Calculated properties

1. InGaZnO$_{4}$ (amorphous, low density, 4.75 g/cm³), 24 Ga atoms, melt-quench model no. 2, without defects: r2SCAN meta-GGA (remark: not checked against measurements; a learned potential made the glass) mean initial-state Ga 1s binding-energy shift (of the 24 bonded to 4 O, relative to the mean of all) 0.00 eV